Calculated properties

HSE06 on r²SCAN geometries predicts that an O atom (bonded to 3 In and 1 Zn; 3.62 Å from the defect) at interstitial H (charge -1; as a hydroxyl; nearest metals Ga at 2.5 Å, Zn at 2.5 Å, In at 2.6 Å, In at 2.6 Å and Zn at 3.3 Å) in amorphous InGaZnO<sub>4</sub> generated with a cooling rate of 3 K/ps (remark: such values missed their lab check; a learned potential made the glass; it may ionize in a larger cell; metals trap two of the electrons, and in HSE06 such forms are almost never as stable as charge +1) has a ¹⁷O quadrupole coupling constant (C_Q) of -2.46 MHz.